Computed values

Crystal	Symmetry	System	Theory	Remark	Surface energy [J/m2]	experiment
WC-type ZrTe(11-20) slab	-	film thickness 7.6 Å	PET-OMAD-S (machine-learned potential)	-	1.14	-
hexagonal NbMoB4(11-20) slab	P6/mmm	film thickness 6.2 Å	SevenNet-l3i5 (machine-learned potential)	-	1.65	-
orthorhombic TiTaGe2Si2(110) slab	F222	film thickness 8.5 Å	r²SCAN	-	2.18	-
trigonal V2C(10-10) slab	P-3m1	film thickness 7.5 Å	PBEsol	-	3.64	-
zinc-blende CdTe	F-43m	(110) surface, 11.7 Å film	PBE	-	0.21	-
hexagonal Pd2Ge	P-62m	(10-10) surface, 5.8 Å film	PET-MAD-S 1.6 (machine-learned potential)	-	1.41	-
TiO2	Pnma	(001) surface, 18.0 Å film	SevenNet-l3i5 (machine-learned potential)	doubtful	0.75	TiO2 (rutile, P42/mnm): mean surface energy = 2.2 J/m² (anhydrous surface)
rutile SnO2	P42/mnm	(110) surface, 6.8 Å film	r²SCAN	-	1.21	-
hexagonal HfZr(11-20) slab	P-6m2	film thickness 6.4 Å	PBE	-	1.76	-
orthorhombic GeSiO4(010) slab	Cmmm	film thickness 9.2 Å	WC	doubtful: it includes the strain energy of another functional's geometry	1.24	-
orthorhombic ZrNb2(010) slab	Fmmm	film thickness 9.9 Å	PBEsol	doubtful: it includes the strain energy of another functional's geometry	1.91	-
Ba2P	R-3m	(10-11) surface, 11.7 Å film	SevenNet-0 (machine-learned potential)	-	0.33	-
MoSi2-type FeAl2	I4/mmm	(110) surface, 8.4 Å film	PBEsol	doubtful	2.11	-
orthorhombic TiGeO4(010) slab	Cmmm	film thickness 16.3 Å	BLYP	doubtful: it includes the strain energy of another functional's geometry	0.75	-
tetragonal Ta2Co(101) slab	I4/mcm	film thickness 3.9 Å	PBE	-	2.77	-
AlB2-type HfB2	P6/mmm	(11-20) surface, 9.4 Å film	vdW-DF	doubtful: it includes the strain energy of another functional's geometry	3.45	-
trigonal InGaAlP3(11-20) slab	P3m1	film thickness 7.9 Å	PBE+D3(BJ)	doubtful: it includes the strain energy of another functional's geometry	0.93	-
rhombohedral Bi(11-20) slab	R-3m	film thickness 4.6 Å	LDA	doubtful: it includes the strain energy of another functional's geometry	0.38	Bi (phase not stated): mean surface energy = 0.55 J/m² (523 K, approximate value)
monoclinic Ti2GeSi3(001) slab	P2/c	film thickness 4.3 Å	r²SCAN	doubtful: it includes the strain energy of another functional's geometry	1.75	-
CaCd2As2	P-3m1	(11-20) surface, 8.9 Å film	PBE+D3(BJ)	doubtful: it includes the strain energy of another functional's geometry	0.87	-
wurtzite InN	P63mc	(11-20) surface, 8.8 Å film	PET-MAD-S 1.6 (machine-learned potential)	-	1.49	-
tetragonal ScAlN2(110) slab	P4/mmm	film thickness 6.4 Å	r²SCAN	doubtful: it includes the strain energy of another functional's geometry	1.13	-
hexagonal ZrMoN2(11-20) slab	P-6m2	film thickness 3.7 Å	revPBE	doubtful: it includes the strain energy of another functional's geometry	1.31	-
orthorhombic GeTe(001) slab	Pnma	film thickness 4.3 Å	PBE	-	0.13	-